DFT results

barium zirconium borate (R3̄m)
functional: r2SCANh
calculated smallest valence-to-conduction band separation at the same k-point: 5.54 eV
density: 4.40 g/cm³

LiBaP₇ (P1̄)
functional: HSE
calculated smallest valence-to-conduction band separation at the same k-point: 2.70 eV

CaNb₂O₄ (Pmc2₁)
functional: HSE
calculated smallest valence-to-conduction band separation at the same k-point: 2.35 eV

NaLiTe (F-43m)
functional: HSE
calculated smallest valence-to-conduction band separation at the same k-point: 3.33 eV